Ba1 H2 O4 Sn2 in P21/m, Cl at the O position, Wyckoff 2e, x = 0.53, y = 0.25, z = 0.36, equilibrated with the competing phases the compound would decompose into; r2SCAN+rVV10 with HSE06 band edges; formation energy with Fermi level at valence band top (charge +1) 0.11 eV